Calculated properties

galena (PbS) (Fm-3m), (110) surface, 8.5 Å film / HSE06 / ionisation energy 5.1 eV [expt.: PbS (Fm-3m): ionisation energy 5 eV (photoemission threshold)]
xenotime-type ScPO4(110), 7.1-Å-thick slab / PBE / ionisation energy 7.8 eV
brookite TiO2(010), 9.2-Å-thick slab / PBEsol / ionisation energy 7.9 eV [expt.: TiO2 (phase not stated): ionisation energy 7.3 eV]
monoclinic Hg2CdMg2S2Te3(010) (Cm), 6.5-Å-thick slab / HSE06 / ionisation energy 6.0 eV
rhombohedral AlBN2(11-20) (R3m), 7.1-Å-thick slab / r²SCAN / ionisation energy 5.0 eV
Al2NP (R3m), (11-20) surface, 8.6 Å film / HSE06 / ionisation energy 5.4 eV
Y2ScAlN4 (R3m), (11-20) surface, 4.9 Å film / LDA / ionisation energy 3.2 eV
NaCuO2 (C2/m), (010) surface, 6.9 Å film / WC / ionisation energy 4.1 eV